Simulation summary

compound	symmetry	theory	volume per atom [Å³/atom]
S3Se2TeTi3	P3m1, trigonal	r2SCAN+D3(BJ)	21